First-principles data

GGA-PBEsol predicts that monoclinic Fe4SiGe3 in Cm, no. 8 (spins alternating (010) planes) has a volume of 12.6 Å³ per atom.